Computed values

According to LAK with a full core hole on r2SCAN geometries, an O atom (neighbours Ga at 1.83 Å (which has 4 O), Ga at 1.88 Å (4 O), Zn at 2.02 Å (4 O)) in non-crystalline In–Ga–Zn oxide with [In]:[Ga]:[Zn] = 1:3:2 (pristine, quenched model 5, 1 eV broadening, energies calibrated against the measured ZnO peak) (remark: such values missed their lab check; a learned potential made the glass) has an O K-edge absorption onset at a cross section of 0.25 Mb of 532.53 eV, a centroid energy of the O K-edge absorption spectrum between 528 and 548 eV of 538.74 eV, an O K-edge XAS peak position (1st of 4 peaks) of 534.5 eV, an E_peak (O K-edge XAS, 2nd of 4 peaks) of 536.9 eV, an E_peak (O K-edge absorption, peak 3 of 4) of 543.7 eV and an energy position of peak 4 of 4 in the O K-edge X-ray absorption near-edge structure of 546.6 eV.
According to DFT-r2SCAN, a copper dopant on a silicon site in 4H-SiC (P63mc, #186) (4H, q = -3, Si site (4 × C at 1.89–1.90 Å)) has an average Bader charge of 4 C atoms 2.0 Å from the defect center of -2.64 e, an average Bader charge of 7 Si atoms 3.0 Å from the defect center of 2.77 e and an average Bader charge of 4 Si atoms 3.1 Å from the defect center of 2.77 e.
According to transition-state theory on RPBE//r2SCAN+rVV10, the reaction Al(CH3)2* → AlCH3* + CH3* (decomposition of an adsorbed fragment; the group's CH3 moves to a surface Ga atom that is two bonds from its site, and its Al atom bonds to a surface As atom that is bonded to its site) at a threefold atom at the trench's edge and the dimer atom that it bears (Ga-CH3 and As-Al(CH3)2) on otherwise clean GaAs(001) with the β2(2×4) reconstruction (surface cell area 2.55 nm²) (remark: r2SCAN+rVV10 missed its lab check on barriers; the surface rearranged as it relaxed) has a log10 of the rate constant in s⁻¹ at 400 °C of 3.1, a log10 of the rate constant in s⁻¹ at 550 °C of 4.8 and a log10 of the rate constant in s⁻¹ at 700 °C of 5.9.
According to PBE0-D3(BJ)/SMD//B3LYP-D4, the wet-etch step in which aqueous HF2⁻ breaks the Si-Ge bond of the SiGe cluster model SiF3-Ge(GeH3)3 (with 3 extra explicit water molecules and 1 M etchant, via an associative route) (remark: this method missed its lab check; no saddle was found, so a constrained structure stands in for it) has a ΔG of TS1 for Si-F bond formation at 25 °C with respect to the separate reactants of 35.0 kJ mol⁻¹.
At the r2SCAN+rVV10 level, the etch step (*Si)2(*SiH)SiBr + Br2(g) → (*Si)2SiBr2 + *SiHBr (Br2 breaking the Si-Si dimer bond) on Si(100)-(2×1), with one H on each dimer atom (1.18 nm² cell) (remark: the molecule's second half may instead land elsewhere or escape) shows a dipole change Δμ per cell along the outward surface normal (adsorbed-product state minus starting surface) of -0.08 e Å.
According to r2SCAN ΔSCF on r2SCAN+rVV10 geometries, a C atom (in C4H12N2Ti; bonded to 3 H and N; C-N 1.45 Å) of the adsorbed product of the step Ti(NMe2)3* → Ti(NMe2)2* + NMe2* (earlier: Ti(NMe2)4 dissociates at its bond to NMe2) on clean Cu(111) surface (coverage 1.14 × 10¹⁴ cm⁻²) (remark: its lab check passed, but had no case like this; the product may have lower forms) has a C 1s core-level binding energy (CLBE, Fermi-level reference, aligned to one measured peak) of 285.99 eV.
According to DFT-HSE06, Hf-for-Si substitution near the HfO2/Si(001) interface (8.1 Å into the Si from interface 2, the lower (001) face of Si against HfO2, at a site bonded to 4 Si) (remark: one site in one model; shallow levels aren't counted) has a single stable charge state over the full range of E_F in the Si gap of 0.00 e.
According to rev-vdW-DF2, the band of the Ge-B stretch of BH2 bonded to two Ge (mixed with the skeletal bend at GeH bonded to B and two Ge; the higher in wavenumber of 2 such; one mode per cell) at the reacting site after the step BH3(g) → BH2* + H* (at the two atoms of one dimer (bare Ge and bare Ge)) on clean Ge(001)-2×1 (2.6 nm² cell) (remark: not checked against measurements; other bonds also changed, which the equation doesn't show; the product may have lower forms) has an infrared intensity per cell for polarization perpendicular to the surface of 0.7 km/mol.
At the PBEsol ΔSCF on r2SCAN+rVV10 geometries level, a surface Zr atom (bonded to 7 O, and to O of the adsorbate; 1.5 Å below the adsorbate-free surface's top heavy atom) beside intact adsorbed O3 on clean (-111) face of ZrO2 in the monoclinic phase (coverage 0.75 × 10¹⁴ cm⁻²) (remark: its lab check passed, but had no case like this; its calibration, in a metal, may not carry over; less sure for a transition metal in a compound) shows a BE(Zr 3d5/2) relative to E_vac of the surface prior to adsorption (single-line experimental calibration) of 186.42 eV.
At the one-shot HSE06 on r2SCAN+rVV10 orbitals and geometries level, a free-standing (101) film of 6 cation layers cut from anatase (I41/amd) TiO2 (2×1 cell, bare, doped with 1 Zn for Ti and 1 O vacancy per 39 Å² cell, dopants in the middle layers) (remark: not checked against measurements) shows a solution energy (taking up wurtzite ZnO and giving off rutile TiO2) of 1.763 eV per Zn.
At the LAK on r2SCAN geometries level, an O atom (bonded to 2 Ga and 1 Zn; 3.43 Å from the defect) at an O vacancy holding two H (charge +2; as one H on metal and a hydroxyl; the missing O was bonded to 2 Ga and 1 Zn; nearest metals Zn at 1.7 Å, Ga at 1.8 Å, Ga at 3.1 Å, Ga at 3.3 Å and Ga at 3.3 Å) in amorphous Ga-Zn oxide (Ga:Zn = 2:1) (remark: such values missed their lab check; a learned potential made the glass; includes a lasting rearrangement of the glass) shows a nuclear quadrupole coupling constant C_Q of ¹⁷O of 4.58 MHz.
At the rev-vdW-DF2//r2SCAN+rVV10 level, the etch step *In + *PH2 + HBr(g) → *In-Br + PH3(g) (HBr turning PH2 into PH3; once the site has reacted with 2 HBr) on clean (110) surface of InP (surface unit cell of 1.47 nm²) (remark: not checked against measurements; the reference surface relaxed to a lower form) shows an energy of adsorption before the reaction step (negative if bound) of -0.29 eV, a net reaction energy including product desorption, relative to the separated reactants of -0.59 eV and a reaction energy to the adsorbed products, referenced to the separated reactants, excluding desorption of -1.61 eV.
At the ωB97M-V//ωB97X-D3(BJ) level, BBr3 + PH3 → BBr2PH2 + HBr (gas-phase protonolysis) shows a quantum tunnelling correction factor at 100 °C from the Eckart model for the highest transition state of 2, a quantum tunnelling correction factor at 200 °C from the Eckart model for the highest transition state of 1.5, a quantum tunnelling correction factor at 300 °C from the Eckart model for the highest transition state of 1.3 and a quantum tunnelling correction factor at 400 °C from the Eckart model for the highest transition state of 1.2.
According to r2SCAN+rVV10, the TiF4/cubic TaN(100) adsorption system (bare surface, distorted) (not dissociated, surface concentration 0.65E14 cm-2) (remark: the thin slab distorts; the surface is metastable, as it has a lower form) has a shortest F-Ta bond length between adsorbate and surface of 2.11 Å, a shortest Ti-N bond length between adsorbate and surface of 2.03 Å and a largest Δr(Ti–F) upon adsorption of 0.263 Å.
At the DFT-r2SCAN level, a Ga atom (bonded to 4 O; to 5 O without the defect; 2.44 Å from the defect) at an O vacancy (charge +2; the missing O was bonded to 1 In and 2 Ga; nearest metals Ga at 2.2 Å, Ga at 2.4 Å, Ga at 2.8 Å, Ga at 2.8 Å and In at 2.9 Å) in amorphous indium gallium oxide with an atomic In:Ga ratio of 1:5 (remark: not checked against measurements; a learned potential made the glass; without the cell's charged background, about 0.2 eV higher per unit of positive charge; with the core hole its sign may differ) shows an initial-state ΔBE(Ga 1s) vs. the Ga mean in the defect-free film of 0.02 eV and a defect-induced initial-state shift in the Ga 1s binding energy of the same atom of 0.40 eV.
At the HSE06 on r2SCAN geometries level, an O atom (bonded to 2 In and 1 Zn; 2.95 Å from the defect) at interstitial H (charge +1; as a hydroxyl; nearest metals Zn at 2.5 Å, Zn at 2.5 Å, Zn at 2.5 Å, Zn at 2.6 Å and Zn at 2.8 Å) in non-crystalline In–Ga–Zn oxide with [In]:[Ga]:[Zn] = 5:1:6 (remark: such values missed their lab check; a learned potential made the glass; includes a lasting rearrangement of the glass; the sign means little, as η is near 1) shows a nuclear quadrupole coupling constant C_Q of ¹⁷O of -4.88 MHz.